compound & space group & system & functional & remark & result \\
\hline
single Co adatom at a triangular-microfacet step edge (B step) on the (0001) face of Zn & - & - & transition-state theory on r²SCAN+rVV10 & this method missed its lab check on barriers; the adatom is metastable, as it's lower once it enters or rearranges the surface; probably depends on the cell's size; the prefactor is assumed, and may be tenfold off & rate per path of hopping on the terrace (25 °C) 4e+09 s⁻¹; rate per path of hopping on the terrace (100 °C) 2.2e+10 s⁻¹; rate per path of hopping on the terrace (250 °C) 1.6e+11 s⁻¹; rate per path of hopping on the terrace (400 °C) 5.4e+11 s⁻¹ \\
bare Cu(111) & - & band of the C-C stretch of CH3 bonded to C (mixed with the rock of CH3 bonded to C; skeletal bend at S bonded to C and two Cu; one mode per cell) at the reacting site after the step EtSH → SEt* + H* (EtSH dissociates at a bond to H), 0.9 nm² cell & r²SCAN+rVV10 & not checked against measurements; the product may have lower forms & infrared intensity (per cell, field normal to the surface) 0.1 km/mol \\
vacancy-compensated Y-doped HfO$_2$ in the antipolar Pbca structure, 6.25% Y on cation sites, 1.56% V_O on O sites & - & +1% biaxial strain relative to the polar phase's (111) plane, lowest-energy orientation for this phase, one Hf$_{30}$Y$_2$O$_{63}$ SQS cell & DFT-LDA & not checked against measurements & energy relative to the polar Pca21 film -8.8 meV per formula unit \\
amorphous gallium zinc oxide with an atomic Ga:Zn ratio of 1:1 & - & O atom (of a hydroxyl; neighbours Zn at 2.05 Å (which has 4 O), Ga at 2.08 Å (5 O), Zn at 2.15 Å (4 O); H at 0.978 Å; 0.98 Å from the defect) at interstitial H (charge +1; as a hydroxyl; nearest metals Zn at 2.4 Å, Ga at 2.4 Å, Zn at 2.4 Å, Ga at 2.6 Å and Zn at 3.0 Å) & r2SCAN meta-GGA & such values missed their lab check; a learned potential made the glass & quadrupole coupling C_Q of ¹⁷O -5.67 MHz; field-gradient asymmetry η 0.28 \\
Co interstitial in a-HfAl$_2$O$_5$ & - & q = -1, midgap Fermi level, mean over the most stable site in each supercell & HSE06 on r²SCAN geometries & not checked against measurements; a learned potential made the glass; the glass settled further in some cells & solution energy (against a free Co atom) 0.74 eV \\
InAl3As4 & P-43m & Ru on In's site, an ordered alloy & DD-RSH-CAM & - & zero phonon line (hole capture at charge -1) 1.38 eV; relaxation energy (hole capture at charge -1) 0.23 eV; mean phonon energy (hole capture at charge -1) 28 meV; lower bound on the Huang Rhys factor (hole capture at charge -1) 8.3; classical barrier to nonradiative capture (hole capture at charge -1) 1.41 eV; emission peak if radiative (hole capture at charge -1) 1.15 eV \\
an O vacancy near the interface of amorphous SiO2 on β-Ga2O3(-201) & - & 1.7 Å into the β-Ga2O3 from interface 1, total charge 0, reaction: the O vacancy + H2 → 2 H on its cations & HSE06 + transition-state theory with a kT/h prefactor & one path at one site in one model; not checked against measurements & log10 of the zero-point-corrected forward rate per second (at 125 °C) 2.1; log10 of the zero-point-corrected forward rate per second (at 400 °C) 6.8; log10 of the zero-point-corrected reverse rate per second (at 125 °C) -12.8; log10 of the zero-point-corrected reverse rate per second (at 400 °C) -2.0 \\
monoclinic HfO2 & P21/c & Sn on Hf's site next to interstitial H, net spin 1 μB at charge 0 and 0 μB at charge -1, in a metastable form at charge -1 & HSE06 hybrid DFT & one charge is never the lowest (negative U); such values missed their lab check & relaxation energy (charge 0, from the geometry of charge -1) 1.20 eV; Huang Rhys factor (charge 0, from the geometry of charge -1) 23; effective phonon energy (charge 0, along the 0/-1 configuration coordinate) 47 meV; relaxation energy (charge -1, from the geometry of charge 0) 1.14 eV; Huang Rhys factor (charge -1, from the geometry of charge 0) 23; effective phonon energy (charge -1, along the 0/-1 configuration coordinate) 43 meV \\
interstitial oxygen near the interface between amorphous HfO$_2$ and the underlying amorphous InGa$_3$Zn$_2$O$_8$ & - & 0.0 Å from interface 2 on the amorphous HfO$_2$ side, 2 O neighbours at q = +2, 2 Hf, 1 In and 1 Zn neighbours at q = -2 & HSE06 hybrid DFT & one site in one model; the defect moves or rebonds away from this site; its depth differs with its charge; this method missed its lab check & effective correlation energy U (charge +1) 0.64 eV \\
water-induced Si–F scission in Si(OH)$_3$-F under aqueous conditions & - & associative pathway in pure water, 2 extra explicit H2O & ωB97M-V/C-PCM//B3LYP-D4 & this method missed its lab check & Gibbs energy of the reactant complex relative to the separated reactants (25 °C) 7.5 kJ/mol; Gibbs energy of the first transition state relative to the separated reactants (Si-O forms, 25 °C) 38.6 kJ/mol; Gibbs energy of the first intermediate relative to the separated reactants (adduct, 25 °C) 37.7 kJ/mol; Gibbs energy of the second intermediate relative to the separated reactants (adduct, 25 °C) 73.3 kJ/mol; Gibbs energy of the third transition state relative to the separated reactants (Si-F breaks and 2 H transfers, 25 °C) 87.1 kJ/mol; Gibbs energy of the product complex relative to the separated reactants (25 °C) 36.9 kJ/mol \\
M-phase (P21/c) ZrO$_2$ (001) film with 6 layers of metal ions and vacuum on both sides & - & (2×1) surface supercell, unpassivated, 2 Al_Zr + 1 V_O per 54 Å², dopants in the central layers & r²SCAN+rVV10 & not checked against measurements; the doped film is only metastable & mean effective coordination number of Al 4.0; mean bond length of Al 1.787 Å; mean Bader charge of Al 2.49 e; shortest distance from Al to Al 4.61 Å; shortest distance from Al to O vacancy 2.59 Å; mean change in the bond vectors far from the dopants 0.10 Å \\
reaction of H$_3$PO$_4$ with SiF$_3$–OSiH$_3$ (model compound for SiO$_2$) that cleaves the Si–O linkage in aqueous solution & - & no further explicit solvent waters, etchant at 1 M, associative pathway & r²SCAN-D4/SMD//B3LYP-D4 & this method missed its lab check; in ωB97M-V/SMD it lies below a neighboring minimum, so is no barrier from that side & Gibbs energy of the second transition state relative to the separated reactants (H transfer, 25 °C) 37.1 kJ/mol \\
α-alumina & - & (Ga$_\text{Al}$ + C$_\text{O}$) complex, charge +3, spin 1/2, about C1 symmetry, nucleus: Al with 5 O at 1.76 to 2.08 Å and 1 C at 2.16 Å, 2.16 Å from the atom with the most spin & PBEsol on HSE06 geometries & - & quadrupole coupling eQVzz/h of ²⁷Al 5.51 MHz; net spin on the atom (in its Voronoi cell) 0.037 electrons \\
V_O near the HfO$_2$/Ge(001) interface & - & 0.2 Å into the amorphous HfO2 from interface 2, the lower (001) face of Ge against HfO2, at a site bonded to 2 Ge + 1 Hf, Fermi level at the VBM of Ge, against O2 molecules & HISS & one site in one model; includes a wider rearrangement of the stack; the carrier is trapped on other atoms nearby; not checked against measurements & formation energy (charge +1) 3.68 eV \\
amorphous Ga-Zn oxide (Ga:Zn = 1:2) & - & Zn atom (bonded to 4 O; 2.34 Å from the defect) at interstitial H (charge -1; as a hydroxyl; nearest metals Zn at 2.3 Å, Zn at 2.4 Å, Zn at 2.4 Å, Zn at 2.7 Å and Ga at 2.9 Å) & r2SCAN meta-GGA & such values missed their lab check; a learned potential made the glass; it may ionize in a larger cell; metals trap two of the electrons, and in HSE06 such forms are almost never as stable as charge +1; includes a lasting rearrangement of the glass & quadrupole coupling C_Q of ⁶⁷Zn 19.2 MHz; field-gradient asymmetry η 0.57 \\
cubic indium oxide & - & point defect Au$_\text{In}$, In site with O coordination number 6 and average bond distance 2.18 Å, supercell moment 1 μB for charge +1, 0 μB for charge 0, metastable atomic arrangement for charge 0 & r2SCAN meta-GGA & one charge is never the lowest (negative U); the host also self-traps holes; such energies were too low in their lab check & vertical emission energy if radiative (hole capture at charge 0) 0.20 eV \\
HfN (hafnium nitride) & Fm$\bar{3}$m & randomly distributed Ta_Hf substitutional defects, 24% of Hf sites, equivalent to 12.0 per 100 total lattice sites, no thermal vibrations, isotropic average & PBEsol + Kubo-Greenwood & - & residual resistivity 21.0 μΩ cm; residual resistivity per defect concentration 1.7 μΩ cm per % of sites \\
freestanding Hf$_{0.5}$Zr$_{0.5}$O$_2$ membrane with (010) faces and 6 cation layers, derived from the polar oIII polymorph (Pca2_1) & - & polar axis c, Hf and Zr in alternate planes, 2×1 cell, bare, doped with 1 Ti for Hf per 53 Å² cell, dopants in the outermost cation layer & r²SCAN+rVV10 & this method missed its lab check & segregation energy from the film's middle (negative if favorable) -0.657 eV per Ti \\
tetragonal strontium titanate & I4/mcm & point defect Ag$_\text{Ti}$, charge -3, atom: O with 1 Ti at 1.78 Å, 1 Ag at 2.22 Å and 4 Sr at 2.49 to 3.09 Å, 2.2 Å from the defect & r2SCAN meta-GGA & - & Bader charge of O (ground state) -1.23 e; change in the Bader charge of O (from the perfect crystal) 0.08 e \\
Ge (germanium) & - & (P$_\text{Ge}$ + As$_\text{Ge}$) complex, net magnetization 1 μB (q = +1), 0 μB (q = 0), metastable geometry for q = 0 & r2SCAN meta-GGA & the pair isn't bound at some charges; such values missed their lab check & relaxation energy (charge +1, from the geometry of charge 0) 0.12 eV; Huang Rhys factor (charge +1, from the geometry of charge 0) 7.4; effective phonon energy (charge +1, along the +1/0 configuration coordinate) 16 meV; effective phonon energy (charge 0, along the +1/0 configuration coordinate) 12 meV \\
bare W(110) & - & S atom (bonded to 3 O and C) of intact adsorbed MeSO3H, coverage 0.88 per nm² & r²SCAN on r²SCAN+rVV10 geometries & at best metastable, as a reacted form is lower & Bader charge of S (ground state) 3.15 e; Bader charge of S (with the core hole, counting its charge) 2.27 e; adsorbate's gain of Bader electrons with the core hole (which overstates the charge transfer) 0.52 \\
amorphous Si$_2$N$_2$O with surface concentrations [NH$_2$] = 1.7 nm⁻², [OH] = 3.4 nm⁻² and [NH] = 3.4 nm⁻² & - & etch step (*N)(*O)2Si(NH2) + HF(g) + H2O(g) → (*N)(*O)SiF(NH2) + *OH + H2O(g) (HF breaking the Si-O back bond, with H2O as the proton's relay), Si center, neighbors before reaction O (1.63 Å), O (1.64 Å), N (1.71 Å) and N (1.72 Å), scission of the 1.63 Å bond, 1.18 nm² cell & transition-state theory on HSE06-D3(BJ)//r²SCAN+rVV10 & r2SCAN+rVV10 missed its lab check on barriers; a higher saddle may lie on the way; a lower path may exist; its edge-sharing tetrahedra may be unusually reactive; one patch of a glass that a learned potential made; one site of one small amorphous model; the products lie above the transition state; the surface is metastable, as it has a lower form & log10 of the rate constant of crossing the barrier in s⁻¹ (from the adsorbed state, 25 °C) -8.3; log10 of the rate constant of crossing the barrier in s⁻¹ (from the adsorbed state, 250 °C) 0.4; log10 of the rate constant of crossing the barrier in s⁻¹ (from the adsorbed state, 600 °C) 5.0 \\
gaseous Si(OMe)3(dmae) & - & name: (2-dimethylaminoethoxy)trimethoxysilane & binary-encounter-Bethe (BEB) theory on G0W0 levels//ωB97X-D3(BJ) & not checked against measurements & total electron-impact ionization cross section at 70 eV 32.9 Å²; total electron-impact ionization cross section at 100 eV 32.6 Å²; total electron-impact ionization cross section at 200 eV 26.4 Å²; total electron-impact ionization cross section at 500 eV 15.8 Å²; total electron-impact ionization cross section at 1000 eV 9.63 Å² \\
the reaction HCl* → Cl* + H* on Si-terminated IrSi(011) (axes b < a < c) precovered with 10.2 P per nm² & - & 1.57 nm² cell & optB88-vdW//rev-vdW-DF2 & not checked against measurements; the surface itself rearranges; the layer rearranges into a higher form than its reference, and a lower one may exist; an adsorbed state may be short-lived & reaction energy (each species adsorbed separately) -0.26 eV \\
Tl-substituted InGaZnO$_4$ (R3m, 25% of the Zn sublattice, 3.1×10²¹ cm⁻³) & - & periodically doped crystal, Ga and Zn segregated by layer, neutral dopants, cell held at the pristine r2SCAN size and shape, no spin-orbit interaction & LAK on r²SCAN geometries & not checked against measurements; its carriers are neither clearly free nor bound & mean energy of the Tl s level in the conduction band (above the valence band edge) 3.03 eV; bottom of the Tl s level in the conduction band (above the valence band edge) 2.46 eV; top of the Tl s level in the conduction band (above the valence band edge) 3.31 eV; filling of the Tl s level in the conduction band 39 %; share on Tl of the Tl s level in the conduction band 36 % \\
ordered In$_{0.5}$Ga$_{0.5}$As & - & arsenic recoil atom, CuAu-ordered zinc blende, struck atom bonded to 2 Ga and 2 In, 144-atom supercell at 0 K, kick along [-1 0.89 0.53], 12° off the nearest bond, aimed 0.5 Å wide of the Ga atom 2.4 Å ahead, single trajectory following a 10.9 eV recoil & r²SCAN molecular dynamics & - & potential energy over the perfect crystal's (at 60.41 fs) 4.45 eV; potential energy over the perfect crystal's (at 92.69 fs) 7.59 eV; potential energy over the perfect crystal's (at 140.48 fs) 6.92 eV; potential energy over the perfect crystal's (at 199.79 fs) 7.86 eV; potential energy over the perfect crystal's (at 304.79 fs) 7.41 eV; potential energy over the perfect crystal's (at 454.79 fs) 7.15 eV \\
bare zinc-blende ZnS(110) & - & intact adsorbed EtOH, adsorbate coverage of 0.82 per nm² & r²SCAN on r²SCAN+rVV10 geometries & - & shift of the vacuum level by the adsorbate (relative to the adsorbate-free surface) -0.60 eV \\
Ga-site vacancy with 3 H atoms added, near the interface of Al$_2$O$_3$ on (0001) GaN & - & 3.4 Å deep in GaN, interface 1, Ga-face (0001) GaN/Al$_2$O$_3$ & HSE06 hybrid DFT & one site in one model & net spin moment (charge state +1) 1 μB; largest Hirshfeld spin of one atom, on N (charge state +1) 0.74 μB \\
W/o-ZrO$_2$/W stack in short circuit ((001)-oriented Pca2_1 film, (110)-oriented metal) & - & 8 cation planes thick, bcc W strained to fit the film, abrupt single-domain model, polarization counted from cubic fluorite, with 1/2 O added for each outermost cation at its top interface, polarized away from the top interface & r²SCAN+rVV10 & not checked against measurements & out-of-plane zero-field polarization of the structure in the film's middle (counted from cubic fluorite) 58.2 μC/cm²; electric displacement field in the film's middle 59.2 μC/cm²; out-of-plane strain in the film's middle (relative to the bulk at the same in-plane lattice) -0.3 %; mean out-of-plane polar cation-anion offset in the bulk 0.29 Å \\
non-crystalline In–Ga–Zn oxide with [In]:[Ga]:[Zn] = 1:4:1 & - & 12 In atoms, defect-free, melt-quenched sample 8 & HSE06 on r²SCAN geometries & such values missed their lab check, which had only other elements; a learned potential made the glass & mean size of the quadrupole coupling C_Q of ¹¹⁵In (over all) 176 MHz; mean size of the quadrupole coupling C_Q of ¹¹⁵In (over the 3 bonded to 5 O) 182 MHz; mean size of the quadrupole coupling C_Q of ¹¹⁵In (over the 7 bonded to 6 O) 160 MHz \\
zinc-blende Si$_{0.5}$Ge$_{0.5}$ & - & point defect Mn$_\text{Si}$, an ordered alloy, charge -1, spin 2, about Cs symmetry, nucleus: Mn with 4 Ge at 2.46 to 2.52 Å, part of the defect and with the most spin & PBEsol on HSE06 geometries & transition-metal guests' couplings missed their lab check; may be spin-contaminated; the orbital term is left out, and may be large & isotropic ⁵⁵Mn hyperfine coupling a -33.1 MHz; axial ⁵⁵Mn hyperfine coupling b (A∥ = a + 2b) -7.54 MHz \\
Ta$_2$N (ditantalum nitride) & P$\bar{3}$1m & vacancy-assisted Ga migration, Ta-site substitutional–vacancy pair, vacancy also on the Ta site & r2SCAN meta-GGA & not checked against measurements & solute-vacancy binding energy (positive if they attract) 0.70 eV \\